{"compound": "Li8Si", "space_group": "I4/mmm, no. 139", "method": "DFT-PBEsol", "formation enthalpy [eV per atom]": -0.09}
{"compound": "K2ScInO4", "space_group": "P-6m2", "system": "-1% biaxial strain in the (0001) plane", "method": "DFT-HSE06", "out-of-plane strain ε_⊥ for the (0001) orientation [%]": 0.436}